First-principles data

PBEsol run on stishovite (SiO2) (remark: doubtful) finished: relative energy vs. the P1 polymorph = 24.96 meV atom⁻¹